Computed values

According to ωB97M-V/SMD//B3LYP-D4, the aqueous cleavage of the Sc-N bond of ScCl2(H2O)-NHSc(OH)2(H2O) (a cluster model of ScN) by OH⁻ (3 further explicit waters, etchant at 1 mol/L, hydrolysis) (remark: this method missed its lab check; includes the metal's uptake of water; the metal may hold too few waters; forms with a further bridge, which can be much lower, were left out) has an electronic energy of the reactant complex relative to the separated reactants of -219.4 kJ/mol, an electronic energy of the transition state relative to the separated reactants (Sc-N breaks and H transfer) of -153.9 kJ/mol and an electronic energy of the product complex relative to the separated reactants of -265.0 kJ/mol.

According to ωB97M-V/SMD//B3LYP-D4, Ge–Ge bond scission by NH₂O⁻ in water for the germanium model cluster Ge(GeH₃)₂(OH)–GeH₃ (3 further explicit waters, etchant at 1 mol/L, associative path) (remark: this method missed its lab check) has an electronic energy of the reactant complex relative to the separated reactants of -59.2 kJ/mol, an electronic energy of the first transition state relative to the separated reactants (Ge-O forms and H transfer) of -28.3 kJ/mol, an electronic energy of the first intermediate relative to the separated reactants (adduct) of -49.4 kJ/mol, an electronic energy of the second intermediate relative to the separated reactants (with the bond broken and a new group on the center) of -10.3 kJ/mol, an electronic energy of the third transition state relative to the separated reactants (H transfer) of 29.4 kJ/mol and an electronic energy of the product complex relative to the separated reactants of -43.3 kJ/mol.

According to ωB97M-V/SMD//B3LYP-D4, the aqueous cleavage of the Ge-O bond of GeH3-OH by OH⁻ (3 further explicit waters, etchant at 1 mol/L, associative path) (remark: this method missed its lab check) has an electronic energy of the reactant complex relative to the separated reactants of -40.1 kJ/mol, an electronic energy of the first transition state relative to the separated reactants (Ge-O forms and H transfer) of -9.4 kJ/mol, an electronic energy of the intermediate relative to the separated reactants (adduct) of -33.1 kJ/mol, an electronic energy of the second transition state relative to the separated reactants (Ge-O breaks and H transfer) of -11.6 kJ/mol and an electronic energy of the product complex relative to the separated reactants of -40.0 kJ/mol.

At the ωB97M-V/SMD//B3LYP-D4 level, the aqueous cleavage of the Ti-O bond of Ti(OH)3-OTi(OH)3 (a cluster model of TiO2) by acid hydrolysis with H3O⁺ (3 further explicit waters, etchant at 1 mol/L, hydrolysis) (remark: this method missed its lab check; includes the metal's uptake of water; the metal may hold too few waters; forms with a further bridge, which can be much lower, were left out) shows an electronic energy of the reactant complex relative to the separated reactants of -102.1 kJ/mol, an electronic energy of the transition state relative to the separated reactants (Ti-O breaks) of -66.0 kJ/mol and an electronic energy of the product complex relative to the separated reactants of -75.1 kJ/mol.

According to ωB97M-V/SMD//B3LYP-D4, the HF-mediated oxidation of the Ge-H linkage of cluster GeH₂(SiH₃)-H (SiGe model) by peracetic acid in H2O (3 further explicit waters, etchant at 1 mol/L, its parts already together, one-step oxidation) (remark: this method missed its lab check) has an electronic energy of the reactant complex relative to the separated reactants of -21.4 kJ/mol and an electronic energy of the product complex relative to the separated reactants of -409.9 kJ/mol.

At the ωB97M-V/SMD//B3LYP-D4 level, the aqueous cleavage of the Si-H bond of SiH2(NH2)-H (a cluster model of hydrogen-rich nitride or polysilazane) by HF2⁻ (3 further explicit waters, etchant at 1 mol/L, associative path) (remark: this method missed its lab check) shows an electronic energy of the reactant complex relative to the separated reactants of -33.0 kJ/mol, an electronic energy of the first transition state relative to the separated reactants (Si-F forms) of -22.8 kJ/mol, an electronic energy of the first intermediate relative to the separated reactants (adduct) of -88.8 kJ/mol, an electronic energy of the second transition state relative to the separated reactants (Si-F forms) of -66.9 kJ/mol, an electronic energy of the second intermediate relative to the separated reactants (adduct) of -87.0 kJ/mol and an electronic energy of the third transition state relative to the separated reactants (Si-H breaks) of -20.9 kJ/mol.

At the ωB97M-V/SMD//B3LYP-D4 level, Ge–F bond cleavage in Ge(OH)₃-F by HF in aqueous solution (3 further explicit waters, etchant at 1 mol/L, associative path) (remark: this method missed its lab check) shows an electronic energy of the reactant complex relative to the separated reactants of -39.0 kJ/mol, an electronic energy of the first transition state relative to the separated reactants (Ge-F forms and H transfer) of -34.7 kJ/mol, an electronic energy of the intermediate relative to the separated reactants (adduct) of -71.6 kJ/mol, an electronic energy of the second transition state relative to the separated reactants (Ge-F breaks and H transfer) of -32.3 kJ/mol and an electronic energy of the product complex relative to the separated reactants of -38.6 kJ/mol.

According to ωB97M-V/SMD//B3LYP-D4, aqueous-phase Si–N bond cleavage by H2O in the silicon nitride model cluster Si(OH)₃-NHSi(NH₂)₃ (3 further explicit waters, in pure water, associative path) (remark: this method missed its lab check) has an electronic energy of the reactant complex relative to the separated reactants of -47.4 kJ/mol, an electronic energy of the first transition state relative to the separated reactants (Si-O forms and H transfer) of 6.6 kJ/mol, an electronic energy of the first intermediate relative to the separated reactants (adduct) of -21.9 kJ/mol, an electronic energy of the second transition state relative to the separated reactants (H transfer) of 30.3 kJ/mol, an electronic energy of the second intermediate relative to the separated reactants (adduct) of -44.8 kJ/mol and an electronic energy of the third transition state relative to the separated reactants (Si-N breaks) of -40.3 kJ/mol.

According to ωB97M-V/SMD//B3LYP-D4, the aqueous cleavage of the Si-N bond of Si(OSi(OH)3)(OH)2-NHSiH3 (a cluster model of nitride with silica on it) by F⁻ with NH4⁺ (3 further explicit waters, etchant at 1 mol/L, its parts already together, associative path) (remark: this method missed its lab check) has an electronic energy of the reactant complex relative to the separated reactants of -75.7 kJ/mol, an electronic energy of the first transition state relative to the separated reactants (Si-F forms) of -51.1 kJ/mol, an electronic energy of the first intermediate relative to the separated reactants (adduct) of -83.5 kJ/mol, an electronic energy of the second transition state relative to the separated reactants (H transfer) of -41.2 kJ/mol, an electronic energy of the second intermediate relative to the separated reactants (adduct) of -78.2 kJ/mol and an electronic energy of the third transition state relative to the separated reactants (H transfer) of -58.7 kJ/mol.

According to ωB97M-V/SMD//B3LYP-D4, Zr–O scission in ZrO₂ by NH₂OH(aq) (attacking atom: O, cluster model: Zr(OH)₃-OZr(OH)₃) (3 further explicit waters, etchant at 1 mol/L, a path on which the metal first binds the new group) (remark: this method missed its lab check; includes the metal's uptake of water; the metal may hold too few waters; forms with a further bridge, which can be much lower, were left out) has an electronic energy of the reactant complex relative to the separated reactants of -129.9 kJ/mol, an electronic energy of the first transition state relative to the separated reactants (Zr-O forms and H transfer) of -130.3 kJ/mol, an electronic energy of the intermediate relative to the separated reactants (with the bond whole and a new group other than water on the metal) of -169.5 kJ/mol, an electronic energy of the second transition state relative to the separated reactants (Zr-O breaks) of -115.2 kJ/mol and an electronic energy of the product complex relative to the separated reactants of -138.7 kJ/mol.

According to ωB97M-V/SMD//B3LYP-D4, the aqueous cleavage of the Si-O bond of Si(OH)3-OH by acid hydrolysis with H3O⁺ (1 further explicit water, etchant at 1 mol/L, associative path) (remark: this method missed its lab check; with so few waters the separated reactants lie too high, so the etchant seems too reactive) has an electronic energy of the reactant complex relative to the separated reactants of -32.4 kJ/mol, an electronic energy of the first transition state relative to the separated reactants (Si-O forms and H transfer) of -0.1 kJ/mol, an electronic energy of the intermediate relative to the separated reactants (adduct) of -4.6 kJ/mol, an electronic energy of the second transition state relative to the separated reactants (Si-O breaks and H transfer) of 5.3 kJ/mol and an electronic energy of the product complex relative to the separated reactants of -32.0 kJ/mol.

According to ωB97M-V/SMD//B3LYP-D4, OH⁻-induced splitting of Si(OSiH₃)(OH)₂-OSiH₃ (SiO₂ model cluster) at its Si–O bond under aqueous conditions (no further explicit waters, etchant at 1 mol/L, associative path) (remark: this method missed its lab check; with so few waters the separated reactants lie too high, so the etchant seems too reactive) has an electronic energy of the reactant complex relative to the separated reactants of -95.8 kJ/mol, an electronic energy of the first transition state relative to the separated reactants (Si-O forms and H transfer) of -44.6 kJ/mol, an electronic energy of the intermediate relative to the separated reactants (adduct) of -105.4 kJ/mol, an electronic energy of the second transition state relative to the separated reactants (Si-O breaks) of -70.7 kJ/mol and an electronic energy of the product complex relative to the separated reactants of -88.7 kJ/mol.

According to ωB97M-V/SMD//B3LYP-D4, the aqueous cleavage of the Si-O bond of SiF-O at a corner of the prism Si6O9, on the edge between its two triangles, whose other corners bear H (a cluster model of SiO2) by HF with H3O⁺ (3 further explicit waters, etchant at 1 mol/L, its parts already together, associative path) (remark: this method missed its lab check) has an electronic energy of the reactant complex relative to the separated reactants of -22.6 kJ/mol, an electronic energy of the first transition state relative to the separated reactants (Si-F forms and H transfer) of -11.3 kJ/mol, an electronic energy of the intermediate relative to the separated reactants (adduct) of -21.6 kJ/mol, an electronic energy of the second transition state relative to the separated reactants (Si-O breaks and H transfer) of -6.6 kJ/mol and an electronic energy of the product complex relative to the separated reactants of -41.2 kJ/mol.

According to ωB97M-V/SMD//B3LYP-D4, neutral Si–O bond hydrolysis in SiF₃–OSiH₃ (SiO₂ cluster model) in water (1 further explicit water, in pure water, associative path) (remark: this method missed its lab check) has an electronic energy of the reactant complex relative to the separated reactants of -20.1 kJ/mol, an electronic energy of the first intermediate relative to the separated reactants (adduct) of -34.7 kJ/mol, an electronic energy of the second transition state relative to the separated reactants (2 H transfers) of 0.0 kJ/mol, an electronic energy of the second intermediate relative to the separated reactants (adduct) of -21.4 kJ/mol, an electronic energy of the third transition state relative to the separated reactants (Si-O breaks) of -12.1 kJ/mol and an electronic energy of the product complex relative to the separated reactants of -16.4 kJ/mol.

According to ωB97M-V/SMD//B3LYP-D4, neutral Ge–O bond hydrolysis in Ge(OH)₃–OGe(OH)₃ (GeO₂ cluster model) in water (2 further explicit waters, in pure water, associative path) (remark: this method missed its lab check) has an electronic energy of the reactant complex relative to the separated reactants of -64.4 kJ/mol, an electronic energy of the first transition state relative to the separated reactants (Ge-O forms) of -35.7 kJ/mol, an electronic energy of the first intermediate relative to the separated reactants (adduct) of -46.7 kJ/mol, an electronic energy of the second transition state relative to the separated reactants (2 H transfers) of -12.6 kJ/mol, an electronic energy of the second intermediate relative to the separated reactants (adduct) of -18.2 kJ/mol and an electronic energy of the third transition state relative to the separated reactants (Ge-O breaks and 2 H transfers) of -8.3 kJ/mol.

At the ωB97M-V/SMD//B3LYP-D4 level, the aqueous cleavage of the Ga-O bond of GaF2(H2O)-OGa(OH)2(H2O) (a cluster model of Ga2O3) by H3PO4 (3 further explicit waters, etchant at 1 mol/L, a path on which the metal first binds the new group) (remark: this method missed its lab check; includes the metal's uptake of water; the metal may hold too few waters; forms with a further bridge, which can be much lower, were left out) shows an electronic energy of the reactant complex relative to the separated reactants of -127.8 kJ/mol, an electronic energy of the first transition state relative to the separated reactants (Ga-O forms) of -105.1 kJ/mol, an electronic energy of the intermediate relative to the separated reactants (with the bond whole and a new group other than water on the metal) of -141.5 kJ/mol, an electronic energy of the second transition state relative to the separated reactants (Ga-O breaks) of -111.9 kJ/mol and an electronic energy of the product complex relative to the separated reactants of -127.1 kJ/mol.

At the ωB97M-V/SMD//B3LYP-D4 level, the aqueous cleavage of the Si-N bond of Si(NH2)2(OH)-N(SiH3)2 (a cluster model of silicon nitride) by H2F3⁻ (3 further explicit waters, etchant at 1 mol/L, associative path) (remark: this method missed its lab check) shows an electronic energy of the reactant complex relative to the separated reactants of -76.8 kJ/mol, an electronic energy of the first transition state relative to the separated reactants (Si-F forms and H transfer) of -52.5 kJ/mol, an electronic energy of the first intermediate relative to the separated reactants (adduct) of -112.6 kJ/mol, an electronic energy of the second transition state relative to the separated reactants (2 H transfers) of -90.7 kJ/mol, an electronic energy of the second intermediate relative to the separated reactants (adduct) of -128.8 kJ/mol and an electronic energy of the third intermediate relative to the separated reactants (adduct) of -190.2 kJ/mol.

At the ωB97M-V/SMD//B3LYP-D4 level, the cleavage of the Sc–O bond by HF in water for the ScCl₂(H₂O)-OSc(OH)₂(H₂O) cluster model of Sc₂O₃ (3 further explicit waters, etchant at 1 mol/L, a path on which the metal first binds the new group) (remark: this method missed its lab check; includes the metal's uptake of water; the metal may hold too few waters; forms with a further bridge, which can be much lower, were left out) shows an electronic energy of the reactant complex relative to the separated reactants of -187.1 kJ/mol, an electronic energy of the first transition state relative to the separated reactants (Sc-F forms) of -169.9 kJ/mol, an electronic energy of the intermediate relative to the separated reactants (with the bond whole and a new group other than water on the metal) of -227.9 kJ/mol, an electronic energy of the second transition state relative to the separated reactants (Sc-O breaks) of -169.2 kJ/mol and an electronic energy of the product complex relative to the separated reactants of -179.5 kJ/mol.